Q: What does HSE06 with spin-orbit coupling give for inverse perovskite PbBa3O?
A: The inversion energy by HSE06 (negative if inverted) is -0.82 eV and the band gap by HSE06 with spin-orbit coupling is 0.00 eV.